Calculated properties

Q: What does ωB97M-V//r²SCAN+rVV10 with a CCSD(T) cluster correction give for the ligand transfer O* + BF3 → O-BF2* + F*, which hands F to a top Si atom (originally bonded to 4 O) on amorphous SiO2 with 1.4 free OH per nm² (1.45 nm² supercell) (remark: not checked against measurements; one patch of a glass that a learned potential made; the site is in a strained three-membered ring; the surface is metastable, as it has a lower form)?
A: The adsorption energy of the reactant in the initial state, negative when bound is -0.46 eV and the reaction energy relative to the separated reactants is -1.89 eV.